First-principles data

According to DD-PBE0 on HSE06 geometries, the H–Ca complex (H_i–Ca_Hf) in monoclinic HfO2 (P21/c, No. 14) (charge 0, spin 1/2, about C1 symmetry, nucleus: Ca with 1 H at 2.18 Å and 7 O at 2.21 to 2.48 Å, part of the defect, 2.48 Å from the atom with the most spin) (remark: this charge is never the stable one; the isotropic part lacks core polarization) has an isotropic hyperfine coupling constant a_iso of ⁴³Ca of -0.18 MHz and an anisotropic ⁴³Ca hyperfine constant b (A∥ = a + 2b) of -1.22 MHz.
According to rev-vdW-DF2, Al(CH3)3 on Al-terminated Al3Ta(110) with a preadsorbed CH3O density of 8.6 × 10¹⁴ cm⁻² (cell cross-section 1.4 nm^2) (remark: the layer has a lower arrangement that the search missed; a rough estimate, and no saddle; the path's top lies elsewhere) has an energy barrier for the molecule to penetrate the adlayer, relative to the gas phase of 2.13 eV.
According to DFT (r2SCAN), substitutional P at the Al site of the Σ5 (210)[001] symmetric tilt grain boundary in CsCl-type RuAl (solute coverage of one atom per 1.19 nm²) (remark: not checked against measurements; the host has moments that may be an artifact) has a Rice-Wang strengthening energy per solute atom (positive = strengthening, negative = embrittling), solute in its most stable site on either fracture surface of 0.24 eV, a W_sep(segregated) − W_sep(clean), solute at the lowest-energy site on either fracture surface of 0.03 J m⁻² and a free surface segregation energy E_seg (bulk RuAl substitutional reference, solute in its lowest-energy site on either fracture surface, exothermic negative) of -0.60 eV.
At the ωB97M-V/SMD//B3LYP-D4 with no outer waters level, the water-solvated [Ba(C5H7O2)(OH)(H2O)7] complex (distorted bicapped square antiprismatic, singlet, ligand bound by 2 carbonyl O; ligand, in any protonation state: acetylacetonate) shows a Ba IAO atomic charge of 1.82 e, an intrinsic atomic orbital charge on the acetylacetonate ligand of -0.84 e, a mean IAO partial charge on the H₂O ligands of -0.06 e, an IAO charge on the hydroxide ligand of -0.58 e and an intrinsic atomic orbital (IAO) charge of the most positive hydrogen of 0.420 e.
At the r2SCAN ΔSCF on r2SCAN+rVV10 geometries level, a surface O atom (bonded to 3 Zr, and to Ti of the adsorbate; 0.4 Å below the adsorbate-free surface's top heavy atom) beside intact adsorbed Ti(NMe2)4 on bare monoclinic ZrO2(-111) (coverage 0.75 per nm²) (remark: its lab check passed, but had no case like this) shows an E_B(O 1s) (adsorbate-free surface E_vac = 0, calibrated to one experimental line) of 534.90 eV, a ΔBE(O 1s) vs. the substrate peak of -0.25 eV, an initial-state part of BE(O 1s) − BE(substrate O 1s) of -0.15 eV and a core-hole screening contribution to the O 1s BE shift relative to the substrate signal of -0.10 eV.
At the DFT (r2SCAN) level, Sb migration by the vacancy mechanism in ZrC (Fm-3m) (on C's site, paired with a vacancy of C) shows a magnetic moment of the antimony atom in the minimum-energy configuration of 0 μ_B, a defect relaxation volume in the ground state of 22.8 Å³, a closest Sb-Zr contact in the lowest-energy structure of 2.58 Å and a closest Sb-C contact in the lowest-energy structure of 3.33 Å.
According to DFT (r2SCAN), a perfect crystal of C11b MoSi2 (strained along the (103) normal at 0 K, transverse cell clamped, shear-free, in the smallest cell so no slip can occur) (remark: not checked against measurements) has a peak normal stress σ_max in an ab initio tensile test of 40.5 GPa.
According to DFT (r2SCAN), the Ga–As complex (Ga_Si–As_Si) in 4H-SiC (most stable configuration of each charge state) (remark: not checked against measurements) has a minimum principal component of the elastic dipole tensor for q = 0 (positive = expansive) of 8.6 eV, an intermediate principal elastic dipole component, charge 0 (sign convention: positive = expansive) of 8.9 eV and a highest principal component of the elastic dipole tensor, P_max (charge state 0, positive for expansion of the host) of 8.9 eV.